DFT results

Compound, Symmetry, Theory, Formation enthalpy [eV atom⁻¹]
BiCdCl6In, No. 163, r2SCAN+rVV10, -1.23
C24H30S2Se4, No. 2, r2SCAN+rVV10, -0.03
AgHf8Zn3, No. 123, r²SCAN, -0.18
La4P5Th, No. 87, r2SCAN+rVV10, -1.83
Ba4CuGa3, No. 25, r²SCAN, -0.34
CdO7P2Yb, No. 2, r²SCAN, -2.54
BaPu2Cl8, Cm, r2SCAN+U, -2.58
RbLiTiSe3, C2/c, r2SCAN+rVV10, -1.41
La2Ni4P3Sn, No. 115, r²SCAN, -0.89
Tl3Bi3ZrTe8, R-3m, r2SCAN+rVV10, -0.46
Sr3Hg2, P4/mbm, r²SCAN, -0.48
Fe2(SeO3)3·H2O, No. 14, r2SCAN+U, -1.17
Al4Au3InLa2, No. 115, r²SCAN, -0.77
C4H6N4O3S2, P-1, r2SCAN+rVV10, -0.32
Pt9TaTi2, No. 123, r²SCAN, -0.82
Au4In3MgSr2, No. 115, r²SCAN, -0.62
C3H3O3N2Br, No. 11, r2SCAN+rVV10, -0.08
Ge6Mn6Zn, No. 191, r²SCAN, -0.04
Sc5Ir6Zn, Immm, r²SCAN, -0.98
C28H32ClCuN8S4, I-4, r2SCAN+rVV10, -0.10
KCu2(SO4)2(OH)·H2O, No. 8, r²SCAN, -1.35
Ba2N2Rh, No. 139, r²SCAN, -0.53
Br6NaO2U2, No. 71, r2SCAN+rVV10, -2.11
Br6NaU, No. 5, r2SCAN+U, -1.50